Calculated properties

- TiI2O6F2 in P2_1: r2SCAN+rVV10 mean Bader basin volume (Ti) 6.7 Å³, mean Bader basin volume (I) 15.2 Å³, mean Bader basin volume (O) 14.8 Å³, mean Bader basin volume (F) 13.3 Å³
- ZnPtMg in Imma: r2SCAN mean Bader basin volume (Mg) 6.2 Å³, mean Bader basin volume (Pt) 27.4 Å³, mean Bader basin volume (Zn) 14.6 Å³
- Sn4BiSe5 in I4: r2SCAN+rVV10 mean Bader basin volume (Bi) 26.6 Å³, mean Bader basin volume (Sn) 24.4 Å³, mean Bader basin volume (Se) 30.0 Å³
- Ba6Ge2ON in P2_1/c: r2SCAN+rVV10 mean Bader basin volume (Ba) 29.2 Å³, mean Bader basin volume (Ge) 49.2 Å³, mean Bader basin volume (O) 16.6 Å³, mean Bader basin volume (N) 18.9 Å³